Simulation summary

| Formula | Symmetry | System | measured | Theory | Result |
|---|---|---|---|---|---|
| rhombohedral Al₂PSb | R3m | +2% equibiaxial strain in (0001) | - | DFT-PBE | E(ε) − E(0) 7.842 meV per atom; ⟨σ∥⟩ (tension positive) 2.495 GPa |
| monoclinic CdScS₂Cl | P2/m | - | - | MACE-MPA-0 (machine-learned potential) | E_form -1.16 eV/atom |
| monoclinic WMoTe₄ | C2/m | -0.75% uniaxial deformation along [010] | - | HSE06@PBE | calculated band gap Eg 1.14 eV |
| tetragonal BaTiO₃ | P4mm | -1% equibiaxial strain in (001) | unstrained BaTiO3 (P4mm): static permittivity = 1700 (ceramic, 298 K) | DFT-PBEsol | total (electronic + ionic) dielectric constant 232.6 |